Calculated properties

Task: estimate the HSE06 result for V₃Mo₈ [C2/m].
Answer: DOS within ~0.4 eV of E_F 0.437 states/eV per atom